{"compound": "TiMn4Mo5", "space_group": "P4/mmm", "method": "GGA-PBEsol", "atomic volume [Å3/atom]": 13.4}
{"compound": "NiCo2Cu2Al", "space_group": "Imm2", "method": "PET-OMat-S (machine-learned potential)", "atomic volume [Å3/atom]": 11.7}